[revTPSS] Sc4BAs2 [No. 139]: average volume per atom = 19.4 Å³/atom
[PET-MAD-S 1.6 (machine-learned potential)] ordered Si0.5Ge0.125Sn0.375 [No. 156], -1.6% biaxial strain parallel to (0001): average volume per atom = 25.2 Å³/atom
[DFT (PBEsol)] ordered SnS0.2Se0.6Te0.2 [No. 107], uniaxial strain ε = -1% along [001]: average volume per atom = 26.7 Å³/atom
[r2SCAN+D3(BJ)] V2SnPt2S10 [No. 8]: average volume per atom = 19.2 Å³/atom